Calculations on Al2B2P3N (No. 156) with PET-OMat-S (machine-learned potential) yield a bulk modulus K of 122 GPa.
With SevenNet-0 (machine-learned potential), we obtain for KMg4AsO3 (P-6m2) a bulk modulus K of 47 GPa.
Calculations on SnHfS2Se2 (No. 6) with PET-OMAD-S+D3(BJ) (machine-learned potential) yield a bulk modulus K of 43 GPa.
With DFT-PBEsol, we obtain for GaAl2In3N6 (No. 157) a bulk modulus K of 159 GPa.
With MACE-MPA-0 (machine-learned potential), we obtain for CrCS (No. 31) (remark: doubtful: it relaxed to a cell whose proportions differ from the given one's by over 8%) a bulk modulus K of 70 GPa.
Calculations on Cd4SeS3 (No. 215) with DFT (LDA) yield a bulk modulus K of 62 GPa.
Calculations on AlGa3TeSeS2 (P1) with SevenNet-l3i5 (machine-learned potential) yield a bulk modulus K of 29 GPa.
With MACE-MPA-0 (machine-learned potential), we obtain for Ni2CoFe5 (No. 35) a bulk modulus K of 196 GPa.
Calculations on SnHfGe2O8 (No. 119) with DFT-PBEsol yield a bulk modulus K of 200 GPa.
With GFN1-xTB (tight binding), we obtain for zincblende SiGe a bulk modulus K of 76 GPa.
Calculations on Zn4Hg5S3Te6 (P1) with PET-OMat-S (machine-learned potential) yield a bulk modulus K of 41 GPa.
Calculations on high-temperature tetragonal niobyl phosphate with DFT-PBE yield a bulk modulus K of 79 GPa.
With EAM (force field), we obtain for W3Ti2 (No. 12) a bulk modulus K of 190 GPa.
With PET-OMat-S (machine-learned potential), we obtain for W2CaBaO8 (No. 82) a bulk modulus K of 61 GPa.
With PET-MAD-S 1.6 (machine-learned potential), we obtain for In2B3AlAs6 (Cm) a bulk modulus K of 82 GPa.
With PET-OMAD-S (machine-learned potential), we obtain for AlSc2YN4 (No. 47) a bulk modulus K of 196 GPa.